We ran DFT-r2SCAN on BeSiSb2 [Amm2] and found that its crystal density is 4.711 g/cm^3, its mean NN distance is 2.488 angstrom, its unit-cell parameter a is 8.271 angstrom, its b is 8.228 angstrom and its unit cell dimension c is 11.63 angstrom. When ZnGa2Po4 [Fmm2] is calculated with DFT-PBEsol, the crystal density is 7.659 g/cm^3 and the mean NN distance is 2.735 angstrom. We ran DFT-PBEsol on UAgSn [P63/mmc] and found that its crystal density is 12.19 g/cm^3, its mean NN distance is 2.891 angstrom, its unit-cell parameter a is 5.029 angstrom, its unit cell dimension c is 5.782 angstrom and its mean bond length between the Sn site and its 11 nearest neighbours is 3.086 angstrom. When ZrAgSb [Pnma] is calculated with DFT-PBEsol, the crystal density is 8.641 g/cm^3, the mean NN distance is 2.794 angstrom, the unit-cell parameter a is 7.020 angstrom, the b is 4.042 angstrom, the unit cell dimension c is 8.692 angstrom and the mean bond length between the Ag site and its 4 nearest neighbours is 2.769 angstrom. We ran DFT-r2SCAN on Ru4CoAl5 [P4/mmm] and found that its crystal density is 7.691 g/cm^3, its mean NN distance is 2.553 angstrom, its unit-cell parameter a is 2.959 angstrom, its unit cell dimension c is 14.75 angstrom and its average distance from the Ru site to the atoms in its nearest-neighbour shell is 2.675 angstrom. We ran r²SCAN+D3(BJ) on VMoWReSe8 [Pmm2] and found that its crystal density is 7.949 g/cm^3, its mean NN distance is 2.493 angstrom, its unit-cell parameter a is 3.317 angstrom, its b is 12.63 angstrom, its unit cell dimension c is 5.729 angstrom and its mean bond length between the V site and its 6 nearest neighbours is 2.477 angstrom. When MgHf3Pt2 [P4/mmm] is calculated with DFT-r2SCAN, the crystal density is 14.05 g/cm^3, the mean NN distance is 2.877 angstrom, the unit-cell parameter a is 3.487 angstrom, the unit cell dimension c is 9.231 angstrom and the average distance from the Hf site to the atoms in its nearest-neighbour shell is 3.078 angstrom. We ran DFT-HSE06 on Cs2NaScCl6 double perovskite ((001) biaxial strain, ε = -1%) and found that its crystal density is 3.091 g/cm^3, its mean NN distance is 2.761 angstrom, its minimum distance from Sc to its nearest neighbors is 2.485 angstrom, its longest Sc–X distance (X = first-shell neighbor) is 2.498 angstrom and its lattice strain Δd/d0 of the (001) planes is 0.614 %. We ran DFT-r2SCAN on BaLa2N2 [I4/mmm] and found that its crystal density is 5.438 g/cm^3, its mean NN distance is 2.746 angstrom, its unit-cell parameter a is 4.620 angstrom, its unit cell dimension c is 12.68 angstrom and its mean bond length between the La site and its 4 nearest neighbours is 2.452 angstrom. We ran DFT-r2SCAN on Na2ScTiSe4 [P2/m] and found that its crystal density is 4.267 g/cm^3, its mean NN distance is 2.736 angstrom, its unit-cell parameter a is 6.672 angstrom, its b is 3.855 angstrom, its unit cell dimension c is 7.229 angstrom and its interaxial angle β in the conventional cell is 107.9 deg. When WPt3 [R-3m] is calculated with DFT-r2SCAN, the crystal density is 20.77 g/cm^3, the mean NN distance is 2.742 angstrom, the unit-cell parameter a is 2.785 angstrom, the unit cell dimension c is 27.45 angstrom and the mean bond length between the W site and its 12 nearest neighbours is 2.756 angstrom. When C12H12N2Po2 [P-1] is calculated with HSE06+D3, the crystal density is 2.982 g/cm^3, the mean NN distance is 1.224 angstrom, the unit-cell parameter a is 6.681 angstrom, the b is 7.870 angstrom, the unit cell dimension c is 7.824 angstrom and the average distance from the Po site to the atoms in its nearest-neighbour shell is 2.221 angstrom. We ran DFT-r2SCAN on AuInS2 [I-42d] and found that its crystal density is 6.470 g/cm^3, its mean NN distance is 2.498 angstrom, its unit-cell parameter a is 5.796 angstrom, its unit cell dimension c is 11.49 angstrom and its mean bond length between the Au site and its 4 nearest neighbours is 2.512 angstrom. We ran DFT-PBEsol on IrPtPdSi3 [P4mm] and found that its crystal density is 11.61 g/cm^3, its mean NN distance is 2.600 angstrom, its unit-cell parameter a is 2.976 angstrom, its unit cell dimension c is 9.332 angstrom and its mean bond length between the Ir site and its 8 nearest neighbours is 2.588 angstrom. We ran HSE06+D3 on Xe [Im-3m] and found that its crystal density is 3.001 g/cm^3, its mean NN distance is 4.553 angstrom, its unit-cell parameter a is 5.257 angstrom and its mean bond length between the Xe site and its 8 nearest neighbours is 4.553 angstrom. As measured, Xe (ccp, Fm-3m) has a density of 3.66 g/cm³ (58 K). When tetragonal YOF is calculated with DFT-PBEsol, the crystal density is 5.226 g/cm^3, the mean NN distance is 2.304 angstrom, the unit-cell parameter a is 3.811 angstrom, the unit cell dimension c is 5.422 angstrom and the mean bond length between the Y site and its 8 nearest neighbours is 2.345 angstrom. When YOF (P4/nmm) is measured, a = 3.938, c = 5.47 Å (γ, PbFCl type). When YOF (phase not stated) is measured, the density is 5.18 g/cm³. When Au2SnBi [P-6m2] is calculated with DFT-r2SCAN, the crystal density is 12.20 g/cm^3, the mean NN distance is 2.849 angstrom, the unit-cell parameter a is 4.492 angstrom, the unit cell dimension c is 5.619 angstrom and the d_min(Au–any atom) is 2.749 angstrom. When K2AcBiS4 [P2/m] is calculated with DFT-HSE06, the crystal density is 4.561 g/cm^3, the mean NN distance is 2.978 angstrom, the unit-cell parameter a is 7.384 angstrom, the b is 4.278 angstrom, the unit cell dimension c is 7.805 angstrom and the interaxial angle β in the conventional cell is 108.4 deg. We ran rev-vdW-DF2 on KPb2F5 [I4/mmm] and found that its crystal density is 6.323 g/cm^3, its mean NN distance is 2.400 angstrom, its unit-cell parameter a is 4.634 angstrom, its unit cell dimension c is 13.42 angstrom and its mean bond length between the K site and its 12 nearest neighbours is 3.020 angstrom. When ZrAgGe [I4/mmm] is calculated with DFT-r2SCAN, the crystal density is 8.142 g/cm^3, the mean NN distance is 2.744 angstrom, the unit-cell parameter a is 3.906 angstrom, the unit cell dimension c is 14.53 angstrom and the mean bond length between the Ag site and its 12 nearest neighbours is 2.917 angstrom. We ran DFT-PBEsol on V2PtAuNi8 [P-4m2] and found that its crystal density is 11.47 g/cm^3, its mean NN distance is 2.421 angstrom, its unit-cell parameter a is 4.618 angstrom, its unit cell dimension c is 6.540 angstrom and its mean bond length between the Pt site and its 16 nearest neighbours is 2.724 angstrom. We ran DFT-r2SCAN on MoCoGaC [P63mc] and found that its crystal density is 8.334 g/cm^3, its mean NN distance is 2.131 angstrom, its unit-cell parameter a is 2.983 angstrom, its unit cell dimension c is 12.24 angstrom and its d_min(Mo–any atom) is 2.121 angstrom. We ran DFT-HSE06 on LuSbO4 [I4_1/amd] and found that its crystal density is 6.988 g/cm^3, its unit-cell parameter a is 7.152 angstrom and its unit cell dimension c is 6.703 angstrom. When Mg3Zn4Si2 [P-62m] is calculated with DFT-r2SCAN, the crystal density is 4.334 g/cm^3, the mean NN distance is 2.607 angstrom, the unit-cell parameter a is 6.507 angstrom, the unit cell dimension c is 4.081 angstrom and the mean bond length between the Mg site and its 15 nearest neighbours is 3.067 angstrom.